DFT (r2SCAN) predicts that a Ga atom (neighbours O at 1.83, 1.86 and 1.91 Å; H at 1.53 Å; nearest metal In at 3.01 Å; 1.53 Å from the defect) at an O vacancy holding two H (charge 0; as two H on metals; the missing O was bonded to 2 In and 2 Ga; nearest metals In at 1.9 Å, Ga at 2.1 Å, In at 2.1 Å, Ga at 2.9 Å and Ga at 3.4 Å) in amorphous InGaO_x (In/Ga = 2/1) (remark: such values missed their lab check; a learned potential made the glass; includes a lasting rearrangement of the glass) has a C_Q (e²qQ/h) of ⁷¹Ga of 23.5 MHz and a quadrupole asymmetry parameter η of 0.62.

DFT (r2SCAN) predicts that a Ga atom (bonded to 5 O; to 4 O without the defect; 2.61 Å from the defect) at interstitial H (charge +1; as a hydroxyl; nearest metals Ga at 2.5 Å, In at 2.6 Å, Ga at 2.6 Å, In at 2.7 Å and In at 2.8 Å) in amorphous In-Ga-Zn-O (In:Ga:Zn = 3:2:1) (remark: such values missed their lab check; a learned potential made the glass; the sign means little, as η is near 1) has a C_Q (e²qQ/h) of ⁷¹Ga of 7.0 MHz and a quadrupole asymmetry parameter η of 1.

HSE06 on r2SCAN geometries gives a Ga atom (bonded to 4 O; 3.97 Å from the defect) at interstitial H (charge -1; as H on metal; nearest metals Zn at 1.7 Å, Zn at 1.8 Å, Zn at 2.8 Å, Zn at 3.3 Å and Zn at 3.4 Å) in amorphous Ga-Zn oxide (Ga:Zn = 1:5) (remark: such values missed their lab check; a learned potential made the glass; usually not the lowest form at this charge) a C_Q (e²qQ/h) of ⁷¹Ga of 13.6 MHz.

LAK on r2SCAN geometries gives a Ga atom (bonded to 5 O; 3.45 Å from the defect) at interstitial H (charge -1; as H on metal; nearest metals Ga at 1.5 Å, Ga at 2.6 Å, Ga at 2.7 Å, In at 2.8 Å and Ga at 3.1 Å) in amorphous InGaO_x (In/Ga = 1/5) (remark: such values missed their lab check; a learned potential made the glass; usually not the lowest form at this charge; includes a lasting rearrangement of the glass; the sign means little, as η is near 1) a C_Q (e²qQ/h) of ⁷¹Ga of 16.9 MHz.

DFT (r2SCAN) predicts that a Ga atom (bonded to 4 O; 2.43 Å from the defect) at an O vacancy holding two H (charge +2; as one H on metal and a hydroxyl; the missing O was bonded to 1 Ga and 3 Zn; nearest metals Zn at 1.8 Å, Zn at 1.9 Å, Ga at 2.2 Å, Zn at 2.9 Å and Ga at 3.3 Å) in amorphous In-Ga-Zn-O (In:Ga:Zn = 1:3:2) (remark: such values missed their lab check; a learned potential made the glass) has a C_Q (e²qQ/h) of ⁷¹Ga of -12.4 MHz and a quadrupole asymmetry parameter η of 0.82.

LAK on r2SCAN geometries predicts that a Ga atom (bonded to 5 O; 3.90 Å from the defect) at an O vacancy (charge +2; the missing O was bonded to 3 Ga; nearest metals Ga at 2.7 Å, Ga at 2.7 Å, Ga at 3.3 Å, Zn at 3.3 Å and Ga at 3.3 Å) in amorphous GaZnO_x (Ga/Zn = 2/1) (remark: such values missed their lab check; a learned potential made the glass) has a C_Q (e²qQ/h) of ⁷¹Ga of 4.7 MHz.

HSE06 on r2SCAN geometries gives a Ga atom (bonded to 4 O; 3.73 Å from the defect) at an O vacancy (charge +2; the missing O was bonded to 2 Ga and 1 Zn; nearest metals Ga at 2.0 Å, Ga at 2.1 Å, Zn at 2.5 Å, Ga at 3.6 Å and Zn at 3.7 Å) in amorphous GaZnO_x (Ga/Zn = 5/1) (remark: such values missed their lab check; a learned potential made the glass) a C_Q (e²qQ/h) of ⁷¹Ga of -20.4 MHz.

DFT (r2SCAN) predicts that a Ga atom (bonded to 4 O at 1.82 to 1.87 Å) (the lower in coupling of 2 such) in amorphous In-Ga-Zn-O (In:Ga:Zn = 1:2:1) (defect-free, melt-quenched sample 7) (remark: such values missed their lab check; a learned potential made the glass) has a C_Q (e²qQ/h) of ⁷¹Ga of 10.0 MHz and a quadrupole asymmetry parameter η of 0.28.

DFT (r2SCAN) predicts that a Ga atom (bonded to 5 O at 1.86 to 2.08 Å) in amorphous GaZnO_x (Ga/Zn = 1/1) (defect-free, melt-quenched sample 4) (remark: such values missed their lab check; a learned potential made the glass) has a C_Q (e²qQ/h) of ⁷¹Ga of 6.8 MHz and a quadrupole asymmetry parameter η of 0.36.

HSE06 on r2SCAN geometries predicts that a Ga atom (bonded to 4 O; 3.91 Å from the defect) at an O vacancy (charge 0; the missing O was bonded to 2 In and 2 Zn; nearest metals In at 1.8 Å, In at 1.9 Å, Zn at 2.0 Å, Zn at 2.6 Å and Ga at 3.7 Å) in amorphous In-Ga-Zn-O (In:Ga:Zn = 5:1:6) (remark: such values missed their lab check; a learned potential made the glass) has a C_Q (e²qQ/h) of ⁷¹Ga of -9.3 MHz.

HSE06 on r2SCAN geometries gives a Ga atom (bonded to 5 O; to 4 O without the defect; 3.66 Å from the defect) at an O vacancy holding one H (charge -1; as H on metal; the missing O was bonded to 1 In, 1 Ga and 1 Zn; nearest metals Ga at 1.7 Å, In at 2.0 Å, Zn at 2.2 Å, Ga at 3.2 Å and Ga at 3.7 Å) in amorphous In-Ga-Zn-O (In:Ga:Zn = 1:4:1) (remark: such values missed their lab check; a learned potential made the glass; metals trap two of the electrons, and in HSE06 such forms are almost never as stable as charge +1) a C_Q (e²qQ/h) of ⁷¹Ga of -20.0 MHz.

DFT (r2SCAN) gives a Ga atom (bonded to 4 O at 1.80 to 1.91 Å) in am-Ga2O3 (defect-free, melt-quenched sample 6) (remark: such values missed their lab check; a learned potential made the glass) a C_Q (e²qQ/h) of ⁷¹Ga of -17.9 MHz and a quadrupole asymmetry parameter η of 0.39.

DFT (r2SCAN) gives a Ga atom (bonded to 4 O; 3.86 Å from the defect) at interstitial H (charge -1; as a hydroxyl; nearest metals Ga at 2.3 Å, Zn at 2.3 Å, Zn at 2.6 Å, Zn at 2.7 Å and Zn at 2.8 Å) in amorphous In-Ga-Zn-O (In:Ga:Zn = 1:3:6) (remark: such values missed their lab check; a learned potential made the glass; metals trap two of the electrons, and in HSE06 such forms are almost never as stable as charge +1) a C_Q (e²qQ/h) of ⁷¹Ga of 22.4 MHz and a quadrupole asymmetry parameter η of 0.34.

DFT (r2SCAN) gives a Ga atom (bonded to 4 O at 1.81 to 1.87 Å) in amorphous In-Ga-Zn-O (In:Ga:Zn = 3:1:1) (defect-free, melt-quenched sample 6) (remark: such values missed their lab check; a learned potential made the glass) a C_Q (e²qQ/h) of ⁷¹Ga of 12.9 MHz and a quadrupole asymmetry parameter η of 0.79.

LAK on r2SCAN geometries predicts that a Ga atom (neighbours O at 1.88, 1.88, 1.92 and 2.05 Å; H at 1.68 Å; nearest metal Zn at 3.12 Å; 1.68 Å from the defect) at an O vacancy with one H 2.3 Å away (charge -1; as H on metal; the missing O was bonded to 2 In and 2 Zn; the metals nearest to the vacant site are Zn at 1.6 Å, In at 1.8 Å, Zn at 1.9 Å, In at 2.3 Å and Ga at 3.4 Å) in amorphous InGaZnO4 cooled from the melt at 270 K/ps (remark: such values missed their lab check; a learned potential made the glass; it may ionize in a larger cell; metals trap two of the electrons, and in HSE06 such forms are almost never as stable as charge +1) has a C_Q (e²qQ/h) of ⁷¹Ga of 19.2 MHz and a quadrupole asymmetry parameter η of 0.39.

DFT (r2SCAN) predicts that a Ga atom (bonded to 4 O; 3.53 Å from the defect) at an O vacancy (charge 0; the missing O was bonded to 2 In and 1 Zn; nearest metals In at 1.9 Å, Zn at 2.3 Å, Zn at 2.6 Å, In at 2.7 Å and Zn at 3.2 Å) in amorphous In-Ga-Zn-O (In:Ga:Zn = 2:1:2) (remark: such values missed their lab check; a learned potential made the glass; it may ionize in a larger cell) has a C_Q (e²qQ/h) of ⁷¹Ga of 10.9 MHz and a quadrupole asymmetry parameter η of 0.44.